LiScAuAl (No. 216); DFT (LDA) (remark: doubtful); average ε∞: 19.06; static refractive index n(0) averaged over directions: 4.366
Mg2CdZn2O5 (I-4m2); DFT-PBEsol (remark: doubtful); average ε∞: 4.428; static refractive index n(0) averaged over directions: 2.104
TiO2 (Pna21), -2% uniaxial strain along [010]; DFT-PBEsol; average ε∞: 3.208; static refractive index n(0) averaged over directions: 1.791; vs expt.: unstrained TiO2 (phase not stated): refractive index = 2.7; unstrained TiO2 (rutile, P42/mnm): electronic permittivity = 7.37 (weighted mean over directions)
Cs2GeF2Cl4 (No. 139), biaxial ε∥ = +1%, (001) plane; DFT-PBEsol; average ε∞: 2.593; static refractive index n(0) averaged over directions: 1.610; optical anisotropy Δn (ne − no): -0.064
Ra3Sr3S5O (No. 8); DFT-PBEsol; average ε∞: 4.925; static refractive index n(0) averaged over directions: 2.219
Mg2Cd2HgSe5 (No. 44); DFT-PBEsol (remark: doubtful); average ε∞: 6.991; static refractive index n(0) averaged over directions: 2.644
RbNaCdSe2 (I-4m2); DFT-PBEsol (remark: doubtful); average ε∞: 5.492; κl,avg (300 K): 0.717 W/m-K; phonon thermal conductivity perpendicular to the c-axis at 300 K: 0.868 W/m-K; lattice contribution to the c-axis thermal conductivity at 300 K: 0.414 W/m-K; orientation-averaged phonon thermal conductivity at 300 K for isotopically pure material: 0.720 W/m-K; static refractive index n(0) averaged over directions: 2.344
Ca2MgTeS2 (C2/c); DFT-PBEsol; average ε∞: 6.054; static refractive index n(0) averaged over directions: 2.461